[r2SCAN+rVV10] GeSbSe₂Br (R3̄m): shear modulus μ = 16 GPa, Young's modulus (Y) = 42 GPa
[r2SCAN+rVV10] Li₂In₅As₃Te₄ (I4̄m2): shear modulus μ = 16 GPa, Young's modulus (Y) = 43 GPa
[DFT (r2SCAN)] Tl₂Ba₃Mo₃Re₂O₂₀ (I4₁/a): bulk modulus K = 43 GPa
[r2SCAN+D4] YNHCl (R-3m): density = 3.57 g/cc, energy relative to competing phases = -7 meV/atom
[DFT (r2SCAN)] Pt₂AlSi (Pmn2₁): average volume per atom = 15 Å³/atom
[r2SCAN+rVV10] LaTa₃W₃MoS₁₄ (Pm), spin-paired calculation: average volume per atom = 21 Å³/atom
[r2SCAN+rVV10] In₈As₇NS₃₂ (201) (P4̄) (remark: may be polar): E_surf = 0.4 J m-2
[DFT (r2SCAN)] RhPdAuIn₂ (511) (Cmmm): work function Φ = 4.7 eV